Crystal; Symmetry; Theory; Heat of formation [eV/atom]
Rb₄YCr₂F₁₂; I4₁md; r²SCAN+U; -3.29